compound & symmetry & case & theory & substitution energy [eV] \\
\hline
orthorhombic ScPtGaAl intermetallic & #36 & $\mathrm{Cd_{Al}}$ defect, 1/8 substitution & r2SCAN & 1.25 \\